Task: estimate the perturbation theory (r2SCAN) result for BiIrS (space group P2_13).
Answer: AMSET input high-frequency relative permittivity 19.2

Q: What does perturbation theory (r2SCAN) give for LiCuGa2Te4 (space group I-4)?
A: The AMSET input high-frequency relative permittivity is 9.0.

Task: estimate the perturbation theory (r2SCAN) result for ordered Mg0.25Hg0.75Te (space group P-43m).
Answer: AMSET input high-frequency relative permittivity 10.7

Q: What does perturbation theory (r2SCAN) give for K2ThS3 (space group C2/m)?
A: The AMSET input high-frequency relative permittivity is 4.1.

Q: What does perturbation theory (r2SCAN) give for Ag2HgGeTe3S (space group Cm)?
A: The AMSET input high-frequency relative permittivity is 11.9.

Q: What does perturbation theory (r2SCAN) give for Ba2InO3Cl (space group P4/nmm) (temperature: 600, bands: hse06, carriers: holes, doping: 19)?
A: The AMSET input high-frequency relative permittivity is 3.8.

Task: estimate the perturbation theory (r2SCAN) result for B2CS (space group I-42d).
Answer: AMSET input high-frequency relative permittivity 7.4

Q: What does perturbation theory (r2SCAN) give for BiAsTe3 (space group P2_1/m)?
A: The AMSET input high-frequency relative permittivity is 25.1.

Q: What does perturbation theory (r2SCAN) give for SbS2 (space group C2/m)?
A: The AMSET input high-frequency relative permittivity is 10.7.

Q: What does perturbation theory (r2SCAN) give for CsYZnTe3 (space group Cmcm)?
A: The AMSET input high-frequency relative permittivity is 6.1.

Q: What does perturbation theory (r2SCAN) give for AgZn2BO4 (space group I-42m)?
A: The AMSET input high-frequency relative permittivity is 4.3.

Q: What does perturbation theory (r2SCAN) give for CdBe2Te3 (space group Cc)?
A: The AMSET input high-frequency relative permittivity is 7.2.

Q: What does perturbation theory (r2SCAN) give for Mg2SeS (space group P-4m2)?
A: The AMSET input high-frequency relative permittivity is 4.0.

Q: What does perturbation theory (r2SCAN) give for BiSiTe3 (space group P-31m)?
A: The AMSET input high-frequency relative permittivity is 13.2.

Q: What does perturbation theory (r2SCAN) give for HgZn2Te3 (space group Cc)?
A: The AMSET input high-frequency relative permittivity is 9.3.

Task: estimate the perturbation theory (r2SCAN) result for Cu2ZnSiTe3S (space group Cm).
Answer: AMSET input high-frequency relative permittivity 9.9

Task: estimate the perturbation theory (r2SCAN) result for Y4Ga4O11 (space group P1).
Answer: AMSET input high-frequency relative permittivity 4.9

Task: estimate the perturbation theory (r2SCAN) result for BaSiP2 (space group C2/c).
Answer: AMSET input high-frequency relative permittivity 8.2

Task: estimate the perturbation theory (r2SCAN) result for ordered AgGaSe1.5S0.5 (space group C2).
Answer: AMSET input high-frequency relative permittivity 7.3

Q: What does perturbation theory (r2SCAN) give for lanthanum silver oxysulfide (space group P4/nmm)?
A: The AMSET input high-frequency relative permittivity is 6.2.

Q: What does perturbation theory (r2SCAN) give for Cu2HgSiS4 (space group I-42m) (temperature: 600, bands: hse06, carriers: holes, doping: 19)?
A: The AMSET input high-frequency relative permittivity is 8.3.

Q: What does perturbation theory (r2SCAN) give for CdInPS (space group R3m)?
A: The AMSET input high-frequency relative permittivity is 7.4.

Q: What does perturbation theory (r2SCAN) give for Rh2Sn3S3 (space group R-3)?
A: The AMSET input high-frequency relative permittivity is 14.5.

Q: What does perturbation theory (r2SCAN) give for Rb2HgSnTe4 (space group I-42m) (temperature: 600, bands: hse06, carriers: electrons, doping: 19)?
A: The AMSET input high-frequency relative permittivity is 7.1.

Task: estimate the perturbation theory (r2SCAN) result for AgZnInSe3 (space group Cm).
Answer: AMSET input high-frequency relative permittivity 7.8

Q: What does perturbation theory (r2SCAN) give for YVO2(SeO3)2 (space group P2_1/c)?
A: The AMSET input high-frequency relative permittivity is 3.2.

Task: estimate the perturbation theory (r2SCAN) result for lithium indium oxide (space group I4_1/amd).
Answer: AMSET input high-frequency relative permittivity 4.0

Q: What does perturbation theory (r2SCAN) give for spinel magnesium indium sulfide?
A: The AMSET input high-frequency relative permittivity is 5.6.

Q: What does perturbation theory (r2SCAN) give for K2AgP (space group Cmcm)?
A: The AMSET input high-frequency relative permittivity is 5.9.

Task: estimate the perturbation theory (r2SCAN) result for Y3GaS6 (space group R3).
Answer: AMSET input high-frequency relative permittivity 6.4

Task: estimate the perturbation theory (r2SCAN) result for Ba3BiN (space group P63/mmc).
Answer: AMSET input high-frequency relative permittivity 9.7

Q: What does perturbation theory (r2SCAN) give for OsSbTe (space group P2_1/c) (temperature: 300, bands: hse06, carriers: electrons, doping: 19)?
A: The AMSET input high-frequency relative permittivity is 17.3.